{"formula": "Hf-Mo-Nb compound HfMoNb", "sg": "P3m1, #156", "xc": "sX-LDA", "remark": "doubtful: it includes the strain energy of another functional's geometry", "energy difference ΔE with respect to the P4/nmm phase [meV atom⁻¹]": 28.83}
{"formula": "zirconium sulfide (ZrS)", "sg": "P63mc, #186", "xc": "PBEsol", "energy difference ΔE with respect to the P4/nmm phase [meV atom⁻¹]": 428.8}
{"formula": "CsCl-type RuSi", "sg": "Pm-3m", "xc": "PET-OMat-S (machine-learned potential)", "energy difference ΔE with respect to the P4/nmm phase [meV atom⁻¹]": -137.4}
{"formula": "lead oxide (PbO)", "sg": "F-43m, #216", "xc": "ωB97X", "remark": "doubtful: it includes the strain energy of another functional's geometry", "energy difference ΔE with respect to the P4/nmm phase [meV atom⁻¹]": 342.8}
{"formula": "WC", "sg": "P213", "xc": "RPA@r²SCAN", "energy difference ΔE with respect to the P4/nmm phase [meV atom⁻¹]": 507.1}
{"formula": "Co-Ni-Cu compound CoNiCu", "sg": "I4mm, #107", "xc": "LDA", "remark": "doubtful: it includes the strain energy of another functional's geometry", "energy difference ΔE with respect to the P4/nmm phase [meV atom⁻¹]": 56.24}